DFT results

| Formula | System | Method | Result |
|---|---|---|---|
| Si(100)-(2×1), with one H on each dimer atom | etch step (*Si)Si(OH)3 + H2O(g) + NH3(g) → *SiH + NH3(g) + Si(OH)4(g) (H2O breaking the last Si-Si back bond, with NH3 as the proton's relay; once the site has reacted with 2 H2O), 1.18 nm² cell | r2SCAN+rVV10 | ZPE(TS) − ZPE(adsorbed state) -0.02 eV; zero-point energy correction to the transition-state energy, relative to the separated reactants 0.17 eV; zero-point contribution to E_coads of both molecules before reaction 0.19 eV; change in zero-point energy from the separated reactants to the separated products -0.01 eV |
| (101) surface of α-cristobalite SiO2 with a single-silanol density of 4.9 nm⁻² | etch step (*O)TiF3 + HF(g) → *OH + TiF4(g) (HF breaking the last Ti-O back bond; once the site has reacted with 2 HF; Ti in place of the reacting Si atom; the site also has a dative bond to *OH), simulation cell of 1.63 nm² | r2SCAN+rVV10 | ΔE_ZPE, adsorbed reactant to TS -0.05 eV; ZPE correction to the transition-state energy relative to the separated reactants 0.04 eV; ΔE_ZPE of adsorption into the pre-reaction state 0.08 eV; change in zero-point energy from isolated reactants to isolated products 0.03 eV |